First-principles data

formula & symmetry & functional & result \\
\hline
Ba$_{12}$PtAu$_6$ & R$\bar{3}$, rhombohedral & DFT-r2SCAN & average net Bader charge per Ba atom 1.05 e; average net Bader charge per Pt atom -1.92 e; average net Bader charge per Au atom -1.78 e \\
BaAgSn3 & I4mm & DFT-r2SCAN & average net Bader charge per Ba atom 1.30 e; average net Bader charge per Ag atom -0.52 e; average net Bader charge per Sn atom -0.26 e \\
FeIr$_2$ & Cmcm, orthorhombic & DFT-r2SCAN & average net Bader charge per Fe atom 0.78 e; average net Bader charge per Ir atom -0.39 e \\
Na2TiSnF8 & Cmmm & DFT-r2SCAN & average net Bader charge per Na atom 0.91 e; average net Bader charge per Ti atom 2.53 e; average net Bader charge per Sn atom 1.69 e; average net Bader charge per F atom -0.76 e \\